Hf5Co4Pd intermetallic in P4/mmm by r2SCAN meta-GGA -> volume 16 Å³/atom
CaOCl in C2/m, sheet, 2 layers by MACE-MPA-0+D3(BJ) (machine-learned potential) -> cleavage energy 0.2 J/m²
HfZr2Ni4Ge2Si2 in Immm by vdW-DF-C09 -> density of electronic states g(E) within roughly 0.4 eV on either side of the Fermi level 0.406 states/eV per atom
AgBi3O4Br2 in Amm2, Pb substituting for Bi (site 2 of 3), 1 in 9 by PBE0-1/3 -> calculated largest gap near EF 3.518 eV, calculated HOMO-LUMO gap 3.518 eV, total magnetization of the cell 1 μ_B, maximum site-projected spin moment 0.488 μ_B
Co4ZnGa3 intermetallic in P4/mmm, (110) slab, d_slab = 10.0 Å by HISS -> density of electronic states g(E) within roughly 0.2 eV on either side of the Fermi level 0.298 states/eV per atom
PdGa3Sn intermetallic in P21/m, (010) slab, d_slab = 3.9 Å by HSE06 hybrid DFT -> workfunction 4.2 eV
Ni6Cu2SnPb11 intermetallic in Pm by r2SCAN meta-GGA -> volume 21 Å³/atom
europium aluminum germanide (EuAl2Ge2) in P-3m1, Ge_Al⁰ center, supercell size: 30 atoms by r2SCAN meta-GGA -> density of electronic states g(E) within roughly 0.4 eV on either side of the Fermi level 1.177 states/eV per atom, spin polarisation of the electronic states near the Fermi level 88.66 %, total magnetization of the cell 41.8 μ_B, maximum site-projected spin moment 6.489 μ_B
lead tin sulfide (PbSnS2) in R3m by r²SCAN+rVV10 -> a-axis lattice constant 4.025 Å, length of lattice vector c 22.37 Å
barium palladium oxide (BaPdO3) in P63mc by DFT-LDA (remark: doubtful) -> direction-averaged hole mass mh (harmonic mean) 3.204 mₑ
Pt7Ag6 in R-3m, (10-11) surface, 4.5 Å film by r2SCAN meta-GGA -> density of electronic states g(E) within roughly 0.2 eV on either side of the Fermi level 0.882 states/eV per atom
Ru2CuAl3 intermetallic in P4/mmm, O_i⁰ center, supercell size: 24 atoms by HSE06 hybrid DFT (remark: doubtful) -> density of electronic states g(E) within roughly 0.4 eV on either side of the Fermi level 0.192 states/eV per atom
Mn3Fe8Si5 in Pm-3m by PBEsol+DMFT -> highest long-lived on-site d-electron moment in the paramagnetic (PM) phase 2.707 μ_B, maximum equal-time d-shell moment 3.040 μ_B
calcium zirconium iron silicide (CaZrFe4Si4) in P4/mmm, V_Zr⁰ center, 40-atom cell, μi = μi(pure element) by SevenNet-l3i5 (machine-learned potential) -> defect formation energy 4.3 eV
bridgmanite (MgSiO3) in Pnma, Se_O center (4-fold site), 1 of 24 replaced by HSE06 hybrid DFT -> a-axis lattice constant 4.923 Å, b lattice parameter 7.242 Å, length of lattice vector c 4.822 Å, doped-site bond distance d_avg, averaged over the 4 nearest neighbours 2.277 Å, change in cell volume per atom 6.342 %
MgCd4STe2Se2 in C2/m by PET-OMat-S (machine-learned potential) -> volume 25 Å³/atom
aluminum antimonide (AlSb) in P42/mnm by TASK -> direction-averaged hole mass mh (harmonic mean) 0.355 mₑ [experimental value: AlSb (F-43m): hole mass = 0.4 m_e (mean value)]
ScFe8Al3 intermetallic in P3m1 by r2SCAN meta-GGA -> density of electronic states g(E) within roughly 0.4 eV on either side of the Fermi level 0.671 states/eV per atom, spin polarisation of the electronic states near the Fermi level -30.75 %, maximum site-projected spin moment 2.545 μ_B
rubidium sodium iridium chloride (Rb2NaIrCl6) in I4/m, V_Cl⁰ center (6-fold site), 30-atom cell, μi = μi(pure element) by PET-OMat-S (machine-learned potential) -> defect formation energy 2.9 eV
HfZrZn4 intermetallic in Immm, (100) slab, d_slab = 8.5 Å by OFR2 -> density of electronic states g(E) within roughly 0.2 eV on either side of the Fermi level 1.065 states/eV per atom
tin oxide (Sn3O4) in Pbam by DD-RSH-CAM -> calculated largest gap near EF 2.449 eV, calculated HOMO-LUMO gap 2.449 eV [experimental value: Sn3O4 (phase not stated): optical gap = 2.62 eV (hydrothermally grown microspheres)]
calcium ruthenium carbide (CaRu2C2) in I4/mmm by HISS+SOC -> calculated band gap 0.0 eV
TiIn in Pmma, (001) surface, 10.2 Å film by DFT-LDA -> calculated band gap 0.0 eV
Fe2Co5Ge in Pbam by DFT (PBEsol) -> density of electronic states g(E) within roughly 0.4 eV on either side of the Fermi level 0.984 states/eV per atom, spin polarisation of the electronic states near the Fermi level -13.52 %, Hill-averaged shear modulus GH 85.98 GPa, Young's modulus E in the Hill approximation 227.9 GPa, maximum site-projected spin moment 2.563 μ_B, isotropic Poisson ratio (VRH) 0.326